DFT results

According to r2SCAN+rVV10, Fr2LiDyI6 in Fm-3m has a density-of-states mass of conduction electrons of 3.5 m_0, an electron effective density of states (Nc) at 300 K of 1.6e+20 cm⁻³, an energy offset of the second conduction band from the first of 0.00 eV, a m_h* of 1.2 m_0, a valence band DOS mass of 4.9 m_0 and an effective density of states for holes at T = 300 K of 2.7e+20 cm⁻³.
At the r2SCAN+rVV10 shifted to the HSE06 gap level, PbBiO2(NO3) in Cm shows a long-wavelength limit of the optical refractive index n_∞ of 2.11, a high-frequency relative permittivity of 4.46, a refractive index at a wavelength of 589 nm of 2.19, an optical birefringence (λ → ∞) of 0.018, a birefringence value (Δn) at λ = 589 nm of 0.033 and a reciprocal dispersive power of 20.
According to DFT-r2SCAN, Lu3Os in Pnma has an enthalpy of formation of -0.32 eV per atom.
At the DFT-r2SCAN level, Ti6Zn2CN in Fm-3m shows a N-site V_zz of 0.00 ×10²¹ V/m².